DFT results

Ga5N2As3 [C2] by PBEsol => average distance from As to its 4 nearest neighbors 2.429 Å